Crystal	Case	Functional	Bader charge of La (average) [e]	Bader charge of Hf (average) [e]	Bader charge of Zr (average) [e]	Bader charge of O (average) [e]
polar orthorhombic (Pca21) Hf0.5Zr0.5O2 with La on 6.25% of the cation sites and compensating vacancies on 1.56% of the O sites	(001) film at +1% biaxial strain, one quasi-random Hf15Zr15La2O63 cell	r2SCAN+rVV10	2.14	2.73	2.68	-1.36